Calculated properties

At the GGA-PBE level, Zn5Se4Te (I-4m2) (+1% biaxial strain in the (100) plane) shows a calculated E_g^dir of 0.782 eV. At the GGA-PBE level, orthorhombic Mo3Ta (Cmmm) shows a formation energy of -0.07 eV/atom. At the GGA-PBE level, rhombohedral Hf2NO (R-3m) shows a volume per atom of 11.8 Å³/atom. At the GGA-PBE level, tetragonal ordered Sc0.5Al0.5N (P4/mmm) (P = 9 GPa) shows a softest optical mode frequency at q = 0 (negative if unstable) of 202.3 cm-1. According to PET-MAD-S 1.6 (machine-learned potential), monoclinic ordered Zr0.5Ti0.5O2 (Cm) ((010) plane strained biaxially by -1.2%) has an E_strain of 3.838 meV per atom and a mean in-plane stress (negative in compression) of -3.820 GPa. According to GGA-PBEsol, orthorhombic MoWCr2N4 (Pmm2) (+1.5% biaxial strain in (001), no Poisson relaxation) has a magnetic moment per atom of 0.27 μ_B/atom. According to CHGNet 0.3.0 (machine-learned potential), HfTiV2O8 (C222) (-1% biaxial strain in the (010) plane) has a volume per atom of 12.2 Å³/atom. At the WC level, hexagonal NaK5Se3 (P-62m) (P = 1.5 GPa) shows a calculated bandgap of 1.15 eV.